Simulation summary

We ran hybrid DFT (HSE06) on the V$_\text{Te}$ defect in BaTe$_4$Y$_2$ [Pnma, no. 62] (Wyckoff site 4c, atomic coordinates 0.37, 0.25, 0.53) (remark: further charges may be stable) and found that its transition level above valence band (+2/+1) is 1.30 eV, its transition level below conduction band (+2/+1) is 0.11 eV, its transition level above valence band (+1/0) is 1.38 eV and its transition level below conduction band (+1/0) is 0.03 eV.